Relaxed structures from a DFT study of In on W's site at the ⟨100⟩ edge dislocation in W (Im-3m)

They can include metastable forms and reference structures, such as a clean host or a free molecule. Learned potentials proposed many of the starting structures, and made any amorphous part.

The defect in the dipole's cell (InW587), relaxed in PBEsol with the first 374 atoms held:
588
Lattice="33.445 0 0 0.0809 31.2054 2.2307 0 0 8.9226" pbc="T T T"
W 2.45 0.112 2.232
W 5.795 0.27 2.232
W 12.425 0.322 2.232
W 9.115 0.389 2.233
W 30.802 2.045 2.232
W 0.664 2.185 2.232
W 3.999 2.333 2.232
W 14.274 2.309 2.232
W 7.396 2.539 2.232
W 10.779 2.627 2.232
W 25.859 4.076 2.231
W 19.402 4.161 2.232
W 29.096 4.163 2.231
W 16.137 4.323 2.232
W 32.348 4.284 2.231
W 2.171 4.414 2.232
W 12.809 4.541 2.233
W 5.481 4.56 2.232
W 8.957 4.834 2.232
W 21.084 6.326 2.231
W 24.266 6.288 2.231
W 27.449 6.329 2.231
W 17.896 6.437 2.232
W 30.641 6.422 2.231
W 0.392 6.541 2.232
W 14.69 6.59 2.232
W 3.595 6.667 2.232
W 11.393 6.681 2.233
W 6.807 6.814 2.232
W 22.718 8.534 2.231
W 25.854 8.534 2.232
W 19.59 8.608 2.232
W 28.993 8.598 2.231
W 16.487 8.743 2.232
W 32.126 8.707 2.232
W 1.792 8.837 2.232
W 13.454 8.913 2.232
W 4.85 8.987 2.232
W 7.802 9.185 2.233
W 10.563 9.183 2.232
W 21.205 10.814 2.231
W 24.3 10.77 2.231
W 27.401 10.803 2.231
W 18.135 10.932 2.232
W 30.495 10.9 2.231
W 0.12 11.032 2.232
W 15.109 11.109 2.232
W 3.159 11.185 2.232
W 12.132 11.34 2.232
W 6.156 11.366 2.233
W 9.147 11.52 2.232
W 22.769 13.034 2.231
W 25.846 13.027 2.231
W 19.71 13.134 2.232
W 28.918 13.105 2.231
W 31.969 13.237 2.232
W 16.683 13.304 2.232
W 1.557 13.392 2.232
W 13.679 13.516 2.232
W 4.576 13.559 2.232
W 7.603 13.698 2.233
W 10.657 13.694 2.232
W 30.408 15.446 2.232
W 33.437 15.603 2.232
W 15.21 15.702 2.232
W 3.022 15.76 2.233
W 6.063 15.893 2.233
W 9.124 15.944 2.233
W 12.184 15.875 2.233
W 31.872 17.814 2.232
W 1.46 17.969 2.232
W 4.512 18.101 2.233
W 7.584 18.179 2.233
W 10.661 18.172 2.233
W 33.31 20.174 2.232
W 2.935 20.306 2.233
W 6.028 20.403 2.233
W 9.13 20.437 2.233
W 1.303 22.499 2.233
W 4.436 22.608 2.233
W 7.576 22.673 2.232
W 10.712 22.672 2.233
W 2.789 24.784 2.233
W 5.981 24.877 2.233
W 9.164 24.918 2.233
W 1.082 26.922 2.233
W 4.334 27.044 2.233
W 7.571 27.131 2.233
W 10.794 27.138 2.233
W 32.765 29.021 2.232
W 2.628 29.161 2.232
W 5.926 29.295 2.233
W 9.198 29.371 2.233
W 0.782 0.036 4.463
W 4.119 0.189 4.463
W 7.46 0.346 4.463
W 10.766 0.388 4.463
W 29.15 1.976 4.462
W 32.454 2.115 4.462
W 2.324 2.257 4.463
W 5.684 2.424 4.463
W 12.457 2.529 4.462
W 9.075 2.605 4.463
W 24.245 4.059 4.462
W 27.475 4.113 4.462
W 17.77 4.238 4.462
W 30.719 4.221 4.462
W 0.532 4.348 4.462
W 14.488 4.428 4.463
W 3.808 4.481 4.462
W 7.179 4.674 4.463
W 10.594 4.912 4.462
W 22.674 6.297 4.462
W 25.855 6.3 4.462
W 19.489 6.374 4.462
W 29.042 6.37 4.462
W 16.29 6.512 4.463
W 32.237 6.48 4.462
W 1.988 6.603 4.462
W 5.187 6.731 4.463
W 13.061 6.655 4.463
W 8.479 6.904 4.462
W 24.284 8.525 4.462
W 21.151 8.563 4.462
W 27.423 8.559 4.462
W 30.56 8.65 4.462
W 18.032 8.67 4.462
W 0.24 8.77 4.463
W 14.951 8.826 4.463
W 3.329 8.908 4.463
W 11.968 9.009 4.462
W 6.335 9.067 4.464
W 9.197 9.36 4.463
W 22.75 10.782 4.462
W 25.85 10.777 4.462
W 28.95 10.845 4.462
W 19.666 10.865 4.462
W 16.614 11.014 4.463
W 32.033 10.962 4.462
W 1.644 11.107 4.463
W 13.614 11.212 4.463
W 4.661 11.273 4.463
W 7.637 11.475 4.463
W 10.658 11.481 4.463
W 24.307 13.019 4.462
W 21.236 13.073 4.462
W 27.384 13.057 4.462
W 18.192 13.211 4.462
W 30.446 13.166 4.462
W 0.043 13.313 4.463
W 15.179 13.408 4.463
W 3.068 13.475 4.463
W 6.085 13.639 4.463
W 12.176 13.619 4.463
W 9.13 13.722 4.463
W 28.889 15.375 4.462
W 31.923 15.524 4.463
W 1.507 15.683 4.463
W 4.54 15.831 4.463
W 13.7 15.797 4.463
W 7.59 15.933 4.464
W 10.656 15.926 4.463
W 33.387 17.894 4.463
W 2.984 18.04 4.463
W 12.194 18.133 4.463
W 6.046 18.15 4.464
W 9.123 18.187 4.464
W 1.396 20.244 4.463
W 4.48 20.361 4.463
W 7.579 20.429 4.463
W 10.68 20.424 4.464
W 33.19 22.437 4.463
W 2.869 22.557 4.463
W 6.007 22.647 4.463
W 9.146 22.681 4.463
W 1.193 24.726 4.463
W 4.387 24.836 4.464
W 7.574 24.906 4.463
W 10.756 24.91 4.463
W 2.711 26.986 4.463
W 5.955 27.093 4.463
W 9.185 27.148 4.463
W 0.975 29.091 4.463
W 4.28 29.231 4.463
W 7.566 29.345 4.463
W 10.829 29.363 4.463
W 32.647 31.17 4.463
W 2.45 0.112 6.693
W 5.795 0.27 6.694
W 12.425 0.322 6.694
W 9.115 0.389 6.694
W 30.802 2.045 6.693
W 0.664 2.185 6.693
W 3.999 2.333 6.693
W 14.274 2.309 6.694
W 7.396 2.539 6.694
W 10.779 2.627 6.694
W 25.859 4.076 6.693
W 19.402 4.161 6.693
W 29.096 4.163 6.693
W 16.137 4.323 6.693
W 32.348 4.284 6.693
W 2.171 4.414 6.693
W 12.809 4.541 6.694
W 5.481 4.56 6.694
W 8.957 4.834 6.694
W 21.084 6.326 6.693
W 24.266 6.288 6.693
W 27.449 6.329 6.693
W 17.896 6.437 6.693
W 30.641 6.422 6.693
W 0.392 6.541 6.693
W 14.69 6.59 6.693
W 3.595 6.667 6.693
W 11.393 6.681 6.694
W 6.807 6.814 6.693
W 22.718 8.534 6.693
W 25.854 8.534 6.693
W 19.59 8.608 6.693
W 28.993 8.598 6.693
W 16.487 8.743 6.693
W 32.126 8.707 6.693
W 1.792 8.837 6.693
W 13.454 8.913 6.693
W 4.85 8.987 6.694
W 7.802 9.185 6.694
W 10.563 9.183 6.694
W 21.205 10.814 6.693
W 24.3 10.77 6.692
W 27.401 10.803 6.693
W 18.135 10.932 6.693
W 30.495 10.9 6.693
W 0.12 11.032 6.693
W 15.109 11.109 6.693
W 3.159 11.185 6.693
W 12.132 11.34 6.693
W 6.156 11.366 6.694
W 9.147 11.52 6.694
W 22.769 13.034 6.693
W 25.846 13.027 6.693
W 19.71 13.134 6.693
W 28.918 13.105 6.693
W 31.969 13.237 6.693
W 16.683 13.304 6.693
W 1.557 13.392 6.693
W 13.679 13.516 6.694
W 4.576 13.559 6.694
W 7.603 13.698 6.694
W 10.657 13.694 6.694
W 30.408 15.446 6.693
W 33.437 15.603 6.694
W 15.21 15.702 6.693
W 3.022 15.76 6.694
W 6.063 15.893 6.694
W 9.124 15.944 6.694
W 12.184 15.875 6.694
W 31.872 17.814 6.693
W 1.46 17.969 6.694
W 4.512 18.101 6.694
W 7.584 18.179 6.694
W 10.661 18.172 6.694
W 33.31 20.174 6.694
W 2.935 20.306 6.694
W 6.028 20.403 6.694
W 9.13 20.437 6.694
W 1.303 22.499 6.694
W 4.436 22.608 6.694
W 7.576 22.673 6.694
W 10.712 22.672 6.694
W 2.789 24.784 6.694
W 5.981 24.877 6.694
W 9.164 24.918 6.694
W 1.082 26.922 6.694
W 4.334 27.044 6.694
W 7.571 27.131 6.694
W 10.794 27.138 6.694
W 32.765 29.021 6.693
W 2.628 29.161 6.694
W 5.926 29.295 6.694
W 9.198 29.371 6.694
W 0.782 0.036 8.924
W 4.119 0.189 8.924
W 7.46 0.346 8.925
W 10.766 0.388 8.925
W 29.15 1.976 8.924
W 32.454 2.115 8.924
W 2.324 2.257 8.924
W 5.684 2.424 8.925
W 12.457 2.529 8.924
W 9.075 2.605 8.925
W 24.245 4.059 8.924
W 27.475 4.113 8.924
W 17.77 4.238 8.924
W 30.719 4.221 8.924
W 0.532 4.348 8.924
W 14.488 4.428 8.925
W 3.808 4.481 8.924
W 7.179 4.674 8.924
W 10.594 4.912 8.924
W 22.674 6.297 8.924
W 25.855 6.3 8.924
W 19.489 6.374 8.924
W 29.042 6.37 8.923
W 16.29 6.512 8.924
W 32.237 6.48 8.924
W 1.988 6.603 8.924
W 5.187 6.731 8.925
W 13.061 6.655 8.925
W 8.479 6.904 8.924
W 24.284 8.525 8.924
W 21.151 8.563 8.924
W 27.423 8.559 8.924
W 30.56 8.65 8.924
W 18.032 8.67 8.924
W 0.24 8.77 8.924
W 14.951 8.826 8.924
W 3.329 8.908 8.924
W 11.968 9.009 8.924
W 6.335 9.067 8.925
W 9.196 9.36 8.925
W 22.75 10.782 8.924
W 25.85 10.777 8.924
W 28.95 10.845 8.924
W 19.666 10.865 8.924
W 16.614 11.014 8.925
W 32.033 10.962 8.924
W 1.644 11.107 8.925
W 13.614 11.212 8.924
W 4.661 11.273 8.925
W 7.637 11.475 8.925
W 10.658 11.481 8.925
W 24.307 13.019 8.924
W 21.236 13.073 8.924
W 27.384 13.057 8.924
W 18.192 13.211 8.924
W 30.446 13.166 8.924
W 0.043 13.313 8.925
W 15.179 13.408 8.924
W 3.068 13.475 8.924
W 6.085 13.639 8.925
W 12.176 13.619 8.925
W 9.13 13.722 8.925
W 28.889 15.375 8.924
W 31.923 15.524 8.924
W 1.507 15.683 8.924
W 4.54 15.831 8.924
W 13.7 15.797 8.924
W 7.59 15.933 8.924
W 10.656 15.926 8.924
W 33.387 17.894 8.923
W 2.984 18.04 8.924
W 12.194 18.133 8.924
W 6.046 18.15 8.924
W 9.123 18.187 8.924
W 1.396 20.244 8.924
W 4.48 20.361 8.924
W 7.579 20.429 8.924
W 10.68 20.424 8.924
W 33.19 22.437 8.924
W 2.869 22.557 8.924
W 6.007 22.647 8.924
W 9.146 22.681 8.924
W 1.193 24.726 8.924
W 4.387 24.836 8.924
W 7.574 24.906 8.924
W 10.756 24.91 8.924
W 2.711 26.986 8.924
W 5.955 27.093 8.924
W 9.185 27.148 8.924
W 0.975 29.091 8.924
W 4.28 29.231 8.924
W 7.566 29.345 8.924
W 10.829 29.363 8.924
W 32.647 31.17 8.924
W 15.825 0.062 2.233
W 24.234 1.842 2.231
W 20.965 1.898 2.231
W 27.506 1.914 2.233
W 17.656 2.069 2.232
W 22.636 4.072 2.232
W 21.244 15.322 2.231
W 24.308 15.256 2.231
W 27.369 15.312 2.231
W 18.217 15.499 2.232
W 22.774 17.496 2.231
W 25.831 17.502 2.231
W 19.741 17.67 2.231
W 28.854 17.65 2.232
W 16.744 17.901 2.232
W 13.718 18.073 2.232
W 24.293 19.66 2.231
W 21.281 19.808 2.231
W 27.271 19.847 2.231
W 30.27 20.023 2.232
W 18.322 20.1 2.231
W 15.294 20.274 2.232
W 12.224 20.393 2.232
W 22.839 21.833 2.231
W 25.614 22.042 2.231
W 28.576 22.221 2.232
W 19.979 22.29 2.232
W 31.636 22.371 2.232
W 16.939 22.459 2.232
W 13.839 22.6 2.232
W 26.618 24.404 2.231
In 22.426 24.49 2.233
W 29.83 24.542 2.232
W 18.728 24.61 2.232
W 33.036 24.666 2.232
W 15.538 24.77 2.232
W 12.347 24.881 2.232
W 24.545 26.447 2.232
W 20.639 26.635 2.232
W 27.951 26.653 2.232
W 31.258 26.793 2.232
W 17.303 26.882 2.232
W 14.032 27.046 2.232
W 22.644 28.614 2.231
W 26.039 28.688 2.231
W 19.183 28.886 2.232
W 29.432 28.877 2.232
W 15.78 29.138 2.232
W 12.464 29.319 2.232
W 24.313 30.828 2.231
W 20.999 30.902 2.231
W 27.641 30.945 2.232
W 17.614 31.139 2.232
W 30.981 31.096 2.232
W 14.104 0.203 4.463
W 22.602 1.855 4.462
W 25.866 1.864 4.462
W 19.314 1.975 4.462
W 15.969 2.181 4.463
W 21.021 4.107 4.462
W 22.774 15.276 4.462
W 25.841 15.271 4.463
W 19.727 15.403 4.463
W 16.713 15.602 4.463
W 24.303 17.477 4.463
W 21.251 17.574 4.463
W 27.345 17.568 4.463
W 30.361 17.733 4.462
W 18.247 17.793 4.461
W 15.236 17.995 4.463
W 22.773 19.701 4.473
W 25.79 19.736 4.461
W 28.767 19.936 4.463
W 19.813 19.981 4.467
W 31.784 20.101 4.462
W 16.813 20.19 4.462
W 13.763 20.342 4.462
W 24.225 21.852 4.452
W 27.089 22.143 4.46
W 21.446 22.18 4.469
W 30.097 22.3 4.462
W 18.471 22.376 4.462
W 15.395 22.538 4.462
W 12.278 22.645 4.463
W 24.959 24.327 4.5
W 28.239 24.478 4.46
W 20.345 24.55 4.473
W 31.439 24.604 4.463
W 17.134 24.694 4.463
W 13.94 24.835 4.464
W 22.729 26.409 4.469
W 26.261 26.545 4.473
W 29.62 26.728 4.463
W 18.958 26.774 4.468
W 32.897 26.858 4.462
W 15.666 26.97 4.463
W 12.41 27.105 4.463
W 24.337 28.617 4.47
W 20.955 28.713 4.459
W 27.747 28.79 4.463
W 17.472 29.021 4.463
W 31.105 28.951 4.462
W 14.116 29.237 4.463
W 22.66 30.843 4.461
W 25.97 30.867 4.463
W 19.325 31.008 4.461
W 29.312 31.02 4.463
W 15.825 0.062 6.693
W 24.234 1.842 6.693
W 20.966 1.898 6.693
W 27.507 1.915 6.691
W 17.656 2.069 6.693
W 22.636 4.072 6.693
W 21.245 15.326 6.693
W 24.307 15.26 6.693
W 27.368 15.314 6.693
W 18.219 15.502 6.693
W 22.773 17.502 6.693
W 25.828 17.51 6.692
W 28.853 17.649 6.693
W 19.748 17.684 6.693
W 16.745 17.899 6.693
W 13.719 18.073 6.693
W 24.285 19.683 6.693
W 27.273 19.842 6.693
W 21.295 19.858 6.693
W 30.27 20.023 6.693
W 18.315 20.091 6.693
W 15.293 20.275 6.693
W 12.224 20.393 6.694
W 22.872 21.998 6.693
W 25.622 22.025 6.692
W 28.575 22.223 6.693
W 19.981 22.275 6.693
W 31.636 22.37 6.694
W 16.945 22.464 6.693
W 13.841 22.599 6.693
W 26.615 24.402 6.693
W 22.035 24.466 6.691
W 29.833 24.54 6.693
W 18.757 24.608 6.693
W 33.037 24.666 6.693
W 15.54 24.77 6.693
W 12.349 24.882 6.694
W 24.337 26.376 6.693
W 20.677 26.664 6.692
W 27.953 26.651 6.693
W 31.258 26.794 6.693
W 17.312 26.879 6.693
W 14.034 27.047 6.693
W 22.637 28.627 6.693
W 26.015 28.663 6.693
W 19.178 28.895 6.693
W 29.433 28.876 6.693
W 15.781 29.136 6.693
W 12.464 29.318 6.693
W 24.314 30.831 6.692
W 20.997 30.907 6.693
W 27.633 30.936 6.693
W 17.612 31.141 6.693
W 30.98 31.096 6.693
W 14.104 0.203 8.924
W 22.602 1.854 8.924
W 25.866 1.865 8.923
W 19.315 1.974 8.924
W 15.971 2.18 8.924
W 21.021 4.106 8.924
W 22.774 15.276 8.923
W 25.841 15.271 8.922
W 19.727 15.403 8.922
W 16.713 15.602 8.923
W 24.303 17.477 8.922
W 21.251 17.574 8.922
W 27.345 17.568 8.923
W 30.362 17.733 8.924
W 18.247 17.793 8.924
W 15.236 17.995 8.923
W 22.773 19.701 8.912
W 25.79 19.736 8.924
W 28.767 19.936 8.923
W 19.813 19.982 8.919
W 31.784 20.101 8.924
W 16.813 20.19 8.923
W 13.763 20.342 8.924
W 24.225 21.852 8.932
W 27.089 22.143 8.925
W 21.446 22.18 8.917
W 30.097 22.3 8.924
W 18.471 22.376 8.924
W 15.395 22.537 8.924
W 12.278 22.644 8.924
W 24.959 24.327 8.888
W 28.239 24.478 8.925
W 20.347 24.55 8.912
W 31.439 24.604 8.924
W 17.133 24.694 8.924
W 13.94 24.835 8.922
W 22.731 26.408 8.917
W 26.261 26.544 8.913
W 29.62 26.728 8.923
W 18.959 26.774 8.918
W 32.897 26.858 8.924
W 15.666 26.97 8.924
W 12.41 27.105 8.924
W 24.337 28.617 8.916
W 20.955 28.712 8.927
W 27.746 28.789 8.923
W 17.473 29.021 8.923
W 31.105 28.951 8.924
W 14.116 29.237 8.925
W 22.66 30.843 8.924
W 25.97 30.866 8.922
W 19.325 31.008 8.925
W 29.312 31.02 8.923
